{"formula": "wurtzite aluminum nitride", "sg": "P6_3mc, no. 186", "case": "C at an interstitial site (C_i), spin-polarized, total moment 1 μB at charge state +1 and 2 μB at charge state 0", "xc": "HISS", "remark": "the spin is unsure; such values missed their lab check", "relaxation energy (charge +1, from the geometry of charge 0) [eV]": 1.18, "Huang Rhys factor (charge +1, from the geometry of charge 0)": 18, "effective phonon energy (charge +1, along the +1/0 configuration coordinate) [meV]": 61, "relaxation energy (charge 0, from the geometry of charge +1) [eV]": 1.09, "Huang Rhys factor (charge 0, from the geometry of charge +1)": 15, "effective phonon energy (charge 0, along the +1/0 configuration coordinate) [meV]": 66}
{"formula": "4H-silicon carbide", "case": "substitutional Ti impurity at the Si site next to the C vacancy (Ti_Si–V_C), on a hexagonal C lattice site and a quasi-cubic Si lattice site, total spin moment 1 μB in the -1 charge state and 0 μB in the -2 charge state", "xc": "HISS", "remark": "such values missed their lab check", "relaxation energy (charge -1, from the geometry of charge -2) [eV]": 0.47, "Huang Rhys factor (charge -1, from the geometry of charge -2)": 8.5, "effective phonon energy (charge -1, along the -1/-2 configuration coordinate) [meV]": 50, "relaxation energy (charge -2, from the geometry of charge -1) [eV]": 0.47, "Huang Rhys factor (charge -2, from the geometry of charge -1)": 8.2, "effective phonon energy (charge -2, along the -1/-2 configuration coordinate) [meV]": 52}
{"formula": "alpha-Al2O3", "sg": "R-3c", "case": "Ru on Al's site, net spin 0 μB at charge -1 and 1 μB at charge -2", "xc": "HISS", "remark": "one charge is never the lowest (negative U); such values missed their lab check", "relaxation energy (charge -1, from the geometry of charge -2) [eV]": 1.76, "Huang Rhys factor (charge -1, from the geometry of charge -2)": 24, "effective phonon energy (charge -1, along the -1/-2 configuration coordinate) [meV]": 67, "relaxation energy (charge -2, from the geometry of charge -1) [eV]": 1.75, "Huang Rhys factor (charge -2, from the geometry of charge -1)": 26, "effective phonon energy (charge -2, along the -1/-2 configuration coordinate) [meV]": 61}
{"formula": "monoclinic HfO2", "sg": "P21/c", "case": "Se on O's site, on the O site with 3 Hf neighbours at a mean 2.08 Å, net spin 0 μB at charge 0 and 1 μB at charge -1", "xc": "r²SCAN", "remark": "one charge would lose its carrier to a band; such values missed their lab check", "relaxation energy (charge 0, from the geometry of charge -1) [eV]": 0.72, "Huang Rhys factor (charge 0, from the geometry of charge -1)": 18, "effective phonon energy (charge 0, along the 0/-1 configuration coordinate) [meV]": 30, "effective phonon energy (charge -1, along the 0/-1 configuration coordinate) [meV]": 21}
{"formula": "β-silicon nitride", "case": "substitutional B impurity at the Si site next to H at an interstitial site (B_Si–H_i), spin magnetic moments of 0 and 1 μB in charge states 0 and -1, respectively, metastable in charge state -1", "xc": "r²SCAN", "remark": "it has rearranged away from the named sites; one charge is never the lowest (negative U); such values missed their lab check", "relaxation energy (charge 0, from the geometry of charge -1) [eV]": 1.47}
{"formula": "diamond-cubic germanium", "sg": "Fd-3m, no. 227", "case": "substitutional O (O_Ge), spin-polarized, total moment 1 μB at charge state -1 and 0 μB at charge state -2", "xc": "r²SCAN", "remark": "it has rearranged away from the named sites; such values missed their lab check", "relaxation energy (charge -1, from the geometry of charge -2) [eV]": 0.11, "Huang Rhys factor (charge -1, from the geometry of charge -2)": 8.9, "effective phonon energy (charge -1, along the -1/-2 configuration coordinate) [meV]": 12, "relaxation energy (charge -2, from the geometry of charge -1) [eV]": 0.10, "Huang Rhys factor (charge -2, from the geometry of charge -1)": 9.3, "effective phonon energy (charge -2, along the -1/-2 configuration coordinate) [meV]": 11}
{"formula": "alpha-quartz silica", "sg": "P3_221, no. 154", "case": "substitutional As impurity at the O site (As_O), spin-polarized, total moment 0 μB at charge state +3 and 1 μB at charge state +2", "xc": "HSE06", "remark": "it has rearranged away from the named sites; an unsure charge correction; a lower state was found; such values missed their lab check", "relaxation energy (charge +3, from the geometry of charge +2) [eV]": 1.66, "Huang Rhys factor (charge +3, from the geometry of charge +2)": 49, "effective phonon energy (charge +3, along the +3/+2 configuration coordinate) [meV]": 29, "relaxation energy (charge +2, from the geometry of charge +3) [eV]": 2.09, "Huang Rhys factor (charge +2, from the geometry of charge +3)": 96, "effective phonon energy (charge +2, along the +3/+2 configuration coordinate) [meV]": 19}
{"formula": "beta-Ga2O3", "sg": "C2/m", "case": "Cr on Ga's site, on the Ga site with 4 O neighbours at a mean 1.84 Å, net spin 1 μB at charge +2 and 2 μB at charge +1, in a metastable form at charge +1", "xc": "DD-r²SCAN", "remark": "such values missed their lab check", "relaxation energy (charge +2, from the geometry of charge +1) [eV]": 1.20, "Huang Rhys factor (charge +2, from the geometry of charge +1)": 23, "effective phonon energy (charge +2, along the +2/+1 configuration coordinate) [meV]": 47, "relaxation energy (charge +1, from the geometry of charge +2) [eV]": 1.30, "Huang Rhys factor (charge +1, from the geometry of charge +2)": 25, "effective phonon energy (charge +1, along the +2/+1 configuration coordinate) [meV]": 48}
{"formula": "zinc-blende SiGe", "sg": "F-43m", "case": "Pt on Si's site, an ordered alloy, net spin 1 μB at charge -1 and 0 μB at charge -2", "xc": "HISS", "remark": "the same atoms are lower as another defect; the spin is unsure; such values missed their lab check", "relaxation energy (charge -1, from the geometry of charge -2) [eV]": 0.18, "Huang Rhys factor (charge -1, from the geometry of charge -2)": 15, "effective phonon energy (charge -1, along the -1/-2 configuration coordinate) [meV]": 12, "relaxation energy (charge -2, from the geometry of charge -1) [eV]": 0.13, "Huang Rhys factor (charge -2, from the geometry of charge -1)": 13, "effective phonon energy (charge -2, along the -1/-2 configuration coordinate) [meV]": 10}
{"formula": "wurtzite gallium nitride", "sg": "P6_3mc, no. 186", "case": "W at an interstitial site (W_i), spin magnetic moments of 1 and 2 μB in charge states +3 and +2, respectively, metastable in charge state +2", "xc": "r²SCAN", "remark": "from an extrapolated curve; such values missed their lab check", "relaxation energy (charge +2, from the geometry of charge +3) [eV]": 0.51, "Huang Rhys factor (charge +2, from the geometry of charge +3)": 24}
{"formula": "InGaZnO4", "sg": "P2/m", "case": "Pt on Ga's site, with its cations ordered, net spin 1 μB at charge +2 and 0 μB at charge +1", "xc": "HISS", "remark": "such values missed their lab check", "relaxation energy (charge +2, from the geometry of charge +1) [eV]": 1.01, "Huang Rhys factor (charge +2, from the geometry of charge +1)": 31, "effective phonon energy (charge +2, along the +2/+1 configuration coordinate) [meV]": 28, "relaxation energy (charge +1, from the geometry of charge +2) [eV]": 1.13, "Huang Rhys factor (charge +1, from the geometry of charge +2)": 34, "effective phonon energy (charge +1, along the +2/+1 configuration coordinate) [meV]": 29}
{"formula": "diamond cubic silicon", "case": "substitutional C next to the vacancy (C_Si–V_Si), spin-polarized, total moment 1 μB at charge state -1 and 0 μB at charge state -2", "xc": "HISS", "remark": "the spin is unsure; such values missed their lab check", "relaxation energy (charge -1, from the geometry of charge -2) [eV]": 0.41, "Huang Rhys factor (charge -1, from the geometry of charge -2)": 22, "effective phonon energy (charge -1, along the -1/-2 configuration coordinate) [meV]": 18, "relaxation energy (charge -2, from the geometry of charge -1) [eV]": 0.26, "Huang Rhys factor (charge -2, from the geometry of charge -1)": 17, "effective phonon energy (charge -2, along the -1/-2 configuration coordinate) [meV]": 15}